When a (10-10) film of Ca3RhIn3Ge2 (about 13 Å thick (on the ordered crystal's own axes), with Y for the outermost Ca) is calculated with optPBE-vdW, the E<sub>vac</sub> − E<sub>F</sub> is 3.63 eV.

When hexagonal ScPdP(10-10) surface in P-62m (11.3 Å film) is calculated with HISS, the E<sub>vac</sub> − E<sub>F</sub> is 2.65 eV.

When hexagonal HfCu<sub>2</sub>(10-11) surface in P6/mmm (15.6 Å film) is calculated with hybrid DFT (HSE06), the E<sub>vac</sub> − E<sub>F</sub> is 4.11 eV.

When a (001) film of ScNiAl2 (about 13 Å thick) is calculated with hybrid DFT (HSE06), the E<sub>vac</sub> − E<sub>F</sub> is 3.98 eV.